baddeleyite-type HfO2, Y_Hf–Cu_i complex, charge +1, spin 1/2, about C1 symmetry, nucleus: O with 1 Cu at 1.91 Å, 2 Hf at 2.10 to 2.18 Å and 1 Y at 2.26 Å, 1.91 Å from the atom with the most spin / r2SCAN on HSE06 geometries / ¹⁷O NQCC: -4.06 MHz / net spin within the atom's Voronoi cell: 0.105 electrons